reaction Ru(C2H5)Cp(CO)2* + O* → Ru(C2H4)Cp(CO)2* + OH* on Ru(0001) by r²SCAN+rVV10//rev-vdW-DF2 (remark: the same calculation in rev-vdW-DF2 missed its lab check) => barrier height from the separately adsorbed reactants 1.72 eV
reaction MoCp2Cl2* + Al(CH3)2* → MoCp2Cl* + Al(CH3)2Cl* on Mo(110) by rev-vdW-DF2 (remark: this method missed its lab check; only an estimate, as no saddle converged) => barrier height from the separately adsorbed reactants 1.09 eV